Calculated properties

We ran rev-vdW-DF2//r²SCAN+rVV10 on Mo(CO)6 adsorbed on α-cristobalite SiO2(101) surface with 4.9 Cl atoms per nm² (1.63 nm² cell) (remark: not checked against measurements) and found that its molecular adsorption energy (negative if bound) is -0.37 eV.